1. CoAu$_{2}$CuSn$_{4}$ [P3m1], neutral Cu antisite on the Au site (next to 1 Au, 1 Cu and 6 Sn), 32-atom supercell: rMS-RPBEl density of states within about 0.4 eV of the Fermi level 0.465 states/eV per atom
2. MgCd5S2Te4 [P1], neutral H interstitial, 24-atom cell, from the pure elements: optB86b-vdW (remark: doubtful: it includes the strain energy of another functional's geometry) defect formation energy 1.56 eV
3. Mo$_{7}$WCr [Fmm2]: PET-OMat-S (machine-learned potential) energy of formation 0.03 eV/atom
4. Al$_{6}$N$_{4}$PSb [Cm], neutral vacant Al site (site 2 of 6), 24-atom cell, chemical potentials of the pure elements: PBEsol defect formation energy 1.37 eV
5. Pb$_{2}$SnS$_{2}$Se [P$\bar{3}$m1], substitutional As impurity at the Se site, 1 of 4 replaced: HSE06 calculated gap between filled and empty levels 0.000 eV
6. MgGa$_{2}$SnAs$_{4}$ [I$\bar{4}$2m]: SevenNet-l3i5+D3(BJ) (machine-learned potential) volume 25.3 Å³/atom
7. monoclinic wolframite-type CuWO4 [P2/c], Zn substituting for W, 1 in 4: PBEsol (remark: not the ground state; doubtful: two programs disagree under PBEsol) substitution energy 7.55 eV
8. Ge$_{2}$N$_{2}$O [Cm], substitutional Ir impurity at the Ge site, 1 of 12 replaced: LDA net spin moment of the cell 1 μB, largest spin moment on one atom 0.512 μB